When ordered RhIn$_{0.5}$Ga$_{0.5}$ in P4/mmm is calculated with PBEsol, the cell volume per atom is 14.8 Å³/atom.
When laitakarite (Bi4Se3) in R-3m is calculated with r²SCAN+rVV10, the bulk modulus is 38 GPa.
When YAl26P27 in F-43m is calculated with B3LYP, the cell volume per atom is 21.4 Å³/atom.
When Fe$_{8}$RuSe$_{15}$ in R3 is calculated with r2SCAN, the enthalpy of formation is -0.14 eV/atom.
We ran r²SCAN+rVV10 on VMo7S16 in P-6m2 and found that its shear modulus G is 39 GPa and its Young's modulus E is 95 GPa.
We ran r²SCAN+DMFT at 600 K with a fixed double counting, paramagnetic on Mn$_{5}$Co$_{3}$ in Cmmm (double counting: fixed, kelvin: 600) and found that its charge gap of the paramagnetic DMFT solution is 0.0 eV.
We ran r2SCAN on Ta$_{5}$Ge in Cmmm and found that its minimum swap energy ΔE$_{swap}$ over pairs of unlike atoms is 0.68 eV.
We ran r2SCAN on DyNiGe$_{2}$(001) in Cmcm (ISPIN = 1) and found that its vacuum work function is 4.14 eV.